DFT results

## thiospinel ZnCr$_{2}$S$_{4}$
DFT (PBEsol) results
highest spin moment of any atom: 2.843 μB

## LaBi2FeO6 (R3)
DFT (PBE) results
highest spin moment of any atom: 3.728 μB